Computed values

With r2SCAN, we obtain for Pt2Ga (Pmma) a plasma frequency of 1.86 eV, a rms Fermi velocity of 3.66 ×10⁵ m/s, a resistivity times mean free path of 56.0 ×10⁻¹⁶ Ω m², a lowest plasma frequency of 1.60 eV, a highest plasma frequency of 2.12 eV and a resistivity times mean free path along best axis of 41.0 ×10⁻¹⁶ Ω m².
With r2SCAN, we obtain for orthorhombic Ba3Pd2Ga3 (#63) a plasma frequency of 2.84 eV, a rms Fermi velocity of 3.56 ×10⁵ m/s, a resistivity times mean free path of 23.1 ×10⁻¹⁶ Ω m², a lowest plasma frequency of 2.00 eV, a highest plasma frequency of 3.93 eV and a resistivity times mean free path along best axis of 12.5 ×10⁻¹⁶ Ω m².
Calculations on monoclinic Sc2Ti4Sn3C3 (#15) with r2SCAN yield a plasma frequency of 3.64 eV, a rms Fermi velocity of 4.88 ×10⁵ m/s, a resistivity times mean free path of 19.6 ×10⁻¹⁶ Ω m², a lowest plasma frequency of 2.27 eV, a highest plasma frequency of 4.19 eV and a resistivity times mean free path along best axis of 15.5 ×10⁻¹⁶ Ω m².
Calculations on tetragonal Sr2PdPt3Sn4 (#115) with r2SCAN yield a plasma frequency of 4.54 eV, a rms Fermi velocity of 6.53 ×10⁵ m/s, a resistivity times mean free path of 16.0 ×10⁻¹⁶ Ω m², a lowest plasma frequency of 3.08 eV, a highest plasma frequency of 5.12 eV and a resistivity times mean free path along best axis of 12.1 ×10⁻¹⁶ Ω m².
Calculations on CuMnPtS4 (Imma) with r2SCAN yield a plasma frequency of 0.72 eV, a rms Fermi velocity of 2.06 ×10⁵ m/s, a resistivity times mean free path of 210 ×10⁻¹⁶ Ω m², a lowest plasma frequency of 0.54 eV, a highest plasma frequency of 0.95 eV and a resistivity times mean free path along best axis of 130 ×10⁻¹⁶ Ω m².
Calculations on orthorhombic Ni2MnIrO8 (#65) with r²SCAN+U yield a plasma frequency of 2.15 eV, a rms Fermi velocity of 2.37 ×10⁵ m/s, a resistivity times mean free path of 28.7 ×10⁻¹⁶ Ω m², a lowest plasma frequency of 1.80 eV, a highest plasma frequency of 2.56 eV and a resistivity times mean free path along best axis of 22.7 ×10⁻¹⁶ Ω m².
With r2SCAN, we obtain for monoclinic Y2ScZr3N6 (#12) a plasma frequency of 5.86 eV, a rms Fermi velocity of 8.35 ×10⁵ m/s, a resistivity times mean free path of 12.4 ×10⁻¹⁶ Ω m², a lowest plasma frequency of 5.71 eV, a highest plasma frequency of 6.01 eV and a resistivity times mean free path along best axis of 11.8 ×10⁻¹⁶ Ω m².
Calculations on orthorhombic CaY2CuAu2In3 (#38) with r2SCAN yield a plasma frequency of 4.02 eV, a rms Fermi velocity of 5.65 ×10⁵ m/s, a resistivity times mean free path of 18.3 ×10⁻¹⁶ Ω m², a lowest plasma frequency of 2.96 eV, a highest plasma frequency of 5.48 eV and a resistivity times mean free path along best axis of 10.5 ×10⁻¹⁶ Ω m².
With r2SCAN, we obtain for monoclinic Sr3Pt3In (#12) a plasma frequency of 2.84 eV, a rms Fermi velocity of 4.77 ×10⁵ m/s, a resistivity times mean free path of 31.6 ×10⁻¹⁶ Ω m², a lowest plasma frequency of 2.47 eV, a highest plasma frequency of 3.21 eV and a resistivity times mean free path along best axis of 25.6 ×10⁻¹⁶ Ω m².
With r2SCAN, we obtain for cubic Sc2PtZn (#225) a plasma frequency of 4.61 eV, a rms Fermi velocity of 5.41 ×10⁵ m/s and a resistivity times mean free path of 13.1 ×10⁻¹⁶ Ω m².
With r2SCAN, we obtain for orthorhombic CrCoAlB2 (#38) a plasma frequency of 1.81 eV, a rms Fermi velocity of 2.29 ×10⁵ m/s, a resistivity times mean free path of 35.6 ×10⁻¹⁶ Ω m², a lowest plasma frequency of 0.91 eV, a highest plasma frequency of 2.28 eV and a resistivity times mean free path along best axis of 23.1 ×10⁻¹⁶ Ω m².
Calculations on BaAl3Ge (I4mm) with r2SCAN yield a plasma frequency of 4.28 eV, a rms Fermi velocity of 6.09 ×10⁵ m/s, a resistivity times mean free path of 18.6 ×10⁻¹⁶ Ω m², a lowest plasma frequency of 3.10 eV, a highest plasma frequency of 4.77 eV and a resistivity times mean free path along best axis of 16.0 ×10⁻¹⁶ Ω m².
Calculations on hexagonal LaMn2Rh3 (#191) with r2SCAN yield a plasma frequency of 3.15 eV, a rms Fermi velocity of 3.28 ×10⁵ m/s, a resistivity times mean free path of 17.9 ×10⁻¹⁶ Ω m², a lowest plasma frequency of 2.74 eV, a highest plasma frequency of 3.85 eV and a resistivity times mean free path along best axis of 12.9 ×10⁻¹⁶ Ω m².
With r2SCAN, we obtain for tetragonal TiMnRh6 (#123) a plasma frequency of 4.18 eV, a rms Fermi velocity of 3.31 ×10⁵ m/s, a resistivity times mean free path of 10.3 ×10⁻¹⁶ Ω m², a lowest plasma frequency of 4.08 eV, a highest plasma frequency of 4.37 eV and a resistivity times mean free path along best axis of 9.37 ×10⁻¹⁶ Ω m².
With r2SCAN, we obtain for tetragonal Zr3CoRu2 (#123) a plasma frequency of 4.26 eV, a rms Fermi velocity of 5.07 ×10⁵ m/s, a resistivity times mean free path of 15.2 ×10⁻¹⁶ Ω m², a lowest plasma frequency of 4.04 eV, a highest plasma frequency of 4.37 eV and a resistivity times mean free path along best axis of 15.0 ×10⁻¹⁶ Ω m².
With r²SCAN+rVV10, we obtain for orthorhombic Sr3Bi2F (#62) a plasma frequency of 2.88 eV, a rms Fermi velocity of 7.03 ×10⁵ m/s, a resistivity times mean free path of 44.3 ×10⁻¹⁶ Ω m², a lowest plasma frequency of 0.17 eV, a highest plasma frequency of 4.96 eV and a resistivity times mean free path along best axis of 15.0 ×10⁻¹⁶ Ω m².
Calculations on monoclinic La4Ru2Ag5 (#10) with r2SCAN yield a plasma frequency of 2.68 eV, a rms Fermi velocity of 3.64 ×10⁵ m/s, a resistivity times mean free path of 26.6 ×10⁻¹⁶ Ω m², a lowest plasma frequency of 2.36 eV, a highest plasma frequency of 2.97 eV and a resistivity times mean free path along best axis of 23.2 ×10⁻¹⁶ Ω m².
With r²SCAN+rVV10, we obtain for C12H2AgCl2N4 (P2/c) a plasma frequency of 0.83 eV, a rms Fermi velocity of 1.91 ×10⁵ m/s, a resistivity times mean free path of 138 ×10⁻¹⁶ Ω m², a lowest plasma frequency of 0.29 eV, a highest plasma frequency of 1.35 eV and a resistivity times mean free path along best axis of 51.7 ×10⁻¹⁶ Ω m².
Calculations on monoclinic NiSnAs (#14) with r2SCAN yield a plasma frequency of 2.43 eV, a rms Fermi velocity of 4.67 ×10⁵ m/s, a resistivity times mean free path of 42.6 ×10⁻¹⁶ Ω m², a lowest plasma frequency of 2.00 eV, a highest plasma frequency of 3.05 eV and a resistivity times mean free path along best axis of 29.1 ×10⁻¹⁶ Ω m².
Calculations on trigonal YAgAu2Zn2 (#164) with r2SCAN yield a plasma frequency of 5.80 eV, a rms Fermi velocity of 8.05 ×10⁵ m/s, a resistivity times mean free path of 12.4 ×10⁻¹⁶ Ω m², a lowest plasma frequency of 5.04 eV, a highest plasma frequency of 6.14 eV and a resistivity times mean free path along best axis of 11.4 ×10⁻¹⁶ Ω m².
With r2SCAN, we obtain for tetragonal Sr2Sc2Sn2O (#139) a plasma frequency of 0.85 eV, a rms Fermi velocity of 4.00 ×10⁵ m/s, a resistivity times mean free path of 339 ×10⁻¹⁶ Ω m², a lowest plasma frequency of 0.26 eV, a highest plasma frequency of 1.03 eV and a resistivity times mean free path along best axis of 241 ×10⁻¹⁶ Ω m².
With r2SCAN, we obtain for orthorhombic V3FeRh2 (#65) a plasma frequency of 3.01 eV, a rms Fermi velocity of 2.22 ×10⁵ m/s, a resistivity times mean free path of 13.7 ×10⁻¹⁶ Ω m², a lowest plasma frequency of 2.31 eV, a highest plasma frequency of 3.72 eV and a resistivity times mean free path along best axis of 9.07 ×10⁻¹⁶ Ω m².
Calculations on orthorhombic Fe5RuIr6 (#71) with r2SCAN yield a plasma frequency of 4.05 eV, a rms Fermi velocity of 3.55 ×10⁵ m/s, a resistivity times mean free path of 11.8 ×10⁻¹⁶ Ω m², a lowest plasma frequency of 3.41 eV, a highest plasma frequency of 4.48 eV and a resistivity times mean free path along best axis of 9.55 ×10⁻¹⁶ Ω m².
Calculations on Eu4Bi2O (I4/mmm) with r²SCAN+rVV10 yield a plasma frequency of 0.54 eV, a rms Fermi velocity of 2.33 ×10⁵ m/s, a resistivity times mean free path of 414 ×10⁻¹⁶ Ω m², a lowest plasma frequency of 0.53 eV, a highest plasma frequency of 0.55 eV and a resistivity times mean free path along best axis of 401 ×10⁻¹⁶ Ω m².